DFT results

Compound & Symmetry & Method & Result \\
\hline
orthorhombic BaHo2O4 & Pnma, no. 62 & r2SCAN & valence-band separation Ev1 − Ev2 0.00 eV \\
Tl2GaTiBr6 & P-1 & r²SCAN+U+rVV10 shifted to the HSE06 gap & calculated absorption onset relative to the band gap 0.08 eV; direct absorption onset at α = 10 μm⁻¹ 2.78 eV; direct absorption coefficient at 589 nm 0.00 per μm; ideal solar conversion efficiency of a 0.5 micron thick PV cell without phonon-assisted absorption 12.0 % \\
orthorhombic Eu3IrO7 & Cmcm, no. 63 & HSE06 & calculated energy band gap 0.9 eV \\
Sc4PdAg2Ga & R-3m & r2SCAN & unscreened plasma frequency 4.44 eV; rms band velocity at the Fermi level 4.47 ×10⁵ m/s; ρλ 11.6 ×10⁻¹⁶ Ω m²; min. plasma freq. 4.10 eV; plasma frequency along the direction where it is highest 4.60 eV; ρλ along the most favorable axis 10.9 ×10⁻¹⁶ Ω m² \\
rhombohedral TbCoH6 & R-3m, no. 166 & r2SCAN & Tb 5d electron count per atom (filled states) 1.8; Tb 5d-band center vs. VBM (occupied states) -3.18 eV; Co 3d electron count per atom (filled states) 7.9; Co 3d-band center vs. VBM (occupied states) -1.13 eV; H 1s electron count per atom (filled states) 1.2; H 1s-band center vs. VBM (occupied states) -3.47 eV \\
hexagonal TmMnO3 & P63cm, no. 185 & r²SCAN+U & average net Bader charge per Tm atom 2.21 e; average net Bader charge per Mn atom 1.79 e; average net Bader charge per O atom -1.34 e \\
tetragonal Hf2Ni2Pd & P4/mbm, no. 127 & r2SCAN & Re(ε) at 633 nm -1.6; ε″(633 nm) 16 \\
NdRu4P12 skutterudite & - & r2SCAN & unscreened Drude plasma frequency ħω_p 1.58 eV; lowest bulk plasmon energy 20.58 eV; interband transition threshold 0.32 eV; solar absorptance αs (opaque) 58 %; daylight transmittance of a 10 nm film 28 %; mean ε2 over 800–2500 nm (interband only, no Drude term) 7.7 \\
triclinic Mg2Ta2O7 & P-1, no. 2 & r2SCAN & elastic stiffness C11 194 GPa; elastic stiffness C12 65.9 GPa; elastic stiffness C13 78.2 GPa; elastic stiffness C22 209 GPa; elastic stiffness C23 91.2 GPa; elastic stiffness C33 227 GPa \\
triclinic Na2ZnU2(C2O4)6·4H2O & P-1, no. 2 & r²SCAN+U & size of the Zn NMR quadrupolar coupling CQ 7.07 MHz; highest Zn NQR frequency 1.98 MHz \\
monoclinic Cu2NpCl6 & P21/c, no. 14 & r²SCAN+U+rVV10 & Vzz at the Cu nucleus -1.87 ×10²¹ V/m²; EFG asymmetry (Cu) 0.81; size of the Cu NMR quadrupolar coupling CQ 9.97 MHz; highest Cu NQR frequency 5.51 MHz \\
Ca2Ir2Zn3In & Cm & r2SCAN & N(EF) with SOC 0.43 per eV per atom \\
monoclinic PON & Cc, no. 9 & r2SCAN & electron DOS effective mass 1.1 m_e; effective DOS Nc (T = 300 K) 3e+19 cm⁻³; energy of the next conduction band above the lowest one 0.34 eV; effective mass (holes) 1.4 m_e; mdh* 1.9 m_e; NV (300 K) 6.6e+19 cm⁻³ \\
monoclinic AgPb2IBr4 & C2/m, no. 12 & r²SCAN shifted to the HSE06 gap + spin-orbit coupling & n (λ = 589 nm, E at 25° to c) 2.58; refractive index for 589 nm light polarised parallel to the b-axis 2.91; refractive index at 589 nm in a direction 48° from the a axis 2.92 \\
orthorhombic Sc2MgIr3 & Cmmm, no. 65 & r2SCAN & unscreened Drude plasma frequency ħω_p 6.38 eV; smallest principal Drude plasma energy ħω_p 6.26 eV; lowest bulk plasmon energy 12.23 eV; plasmonic figure of merit −ε′/ε″ at 633 nm 0.52; solar absorptance αs (opaque) 38 %; daylight transmittance of a 10 nm film 33 % \\
paraelectric BaAl2O4 & - & r2SCAN & electron DOS effective mass 0.46 m_e; effective DOS Nc (T = 300 K) 7.9e+18 cm⁻³; energy of the next conduction band above the lowest one 1.37 eV; effective mass (holes) 4.1 m_e; mdh* 12 m_e; NV (300 K) 1.1e+21 cm⁻³ \\